Simulation summary

GFN1-xTB (tight binding) run on Si7Ge (space group P-43m) finished: vt (polycrystal) = 4.231 km s⁻¹, Debye temperature from elastic wave velocities = 498.0 K
PET-OMat-S (machine-learned potential) run on PdNi3SiGe3 (space group Pm, monoclinic) finished: vt (polycrystal) = 2.539 km s⁻¹, Debye temperature from elastic wave velocities = 351.6 K
rev-vdW-DF2 run on InAlTl2Se4 (space group I-42m, tetragonal) finished: vt (polycrystal) = 1.494 km s⁻¹, Debye temperature from elastic wave velocities = 163.8 K
MACE-MPA-0 (machine-learned potential) run on LaScAs2O8 (space group I-4m2) finished: vt (polycrystal) = 2.891 km s⁻¹, Debye temperature from elastic wave velocities = 402.8 K
PET-OMat-S (machine-learned potential) run on ordered Al0.25Ga0.75N (space group P-43m, cubic) finished: vt (polycrystal) = 4.569 km s⁻¹, Debye temperature from elastic wave velocities = 668.6 K
MACE-MPA-0 (machine-learned potential) run on PbGe2Si3C6 (space group P31m, trigonal) finished: vt (polycrystal) = 4.244 km s⁻¹, Debye temperature from elastic wave velocities = 603.4 K
SevenNet-l3i5 (machine-learned potential) run on Fe2CdSr2BaO6 (space group Cm, monoclinic) finished: vt (polycrystal) = 2.733 km s⁻¹, Debye temperature from elastic wave velocities = 363.2 K
DFT-PBEsol run on yttrium orthoniobate (YNbO4) (space group P2/c, monoclinic) finished: vt (polycrystal) = 3.521 km s⁻¹, Debye temperature from elastic wave velocities = 511.9 K
SevenNet-l3i5 (machine-learned potential) run on TaZr2Si9C12 (space group P31m, trigonal) finished: vt (polycrystal) = 4.154 km s⁻¹, Debye temperature from elastic wave velocities = 608.2 K
PET-OMAD-S (machine-learned potential) run on ordered IrAl0.75Ga0.25 (space group Im-3m, cubic) finished: vt (polycrystal) = 2.666 km s⁻¹, Debye temperature from elastic wave velocities = 373.1 K
MACE-MPA-0 (machine-learned potential) run on Ga2BiYO6 (space group R3, rhombohedral) finished: vt (polycrystal) = 2.752 km s⁻¹, Debye temperature from elastic wave velocities = 397.8 K
MACE-MPA-0 (machine-learned potential) run on Ga7AlSrBa (space group Cm, monoclinic) finished: vt (polycrystal) = 2.171 km s⁻¹, Debye temperature from elastic wave velocities = 254.6 K